Computed values

According to TASK, beta-cristobalite-type germanium oxide in I-42d ((001) in-plane biaxial strain of +1%) has a theoretical E_gap of 5.78 eV. Experimentally, unstrained GeO2 (amorphous) has an optical gap of 5.6 eV (absorption edge, fused glass).
According to r²SCAN, Al4Cu2Pt in Cmmm has a theoretical E_gap of 0.00 eV.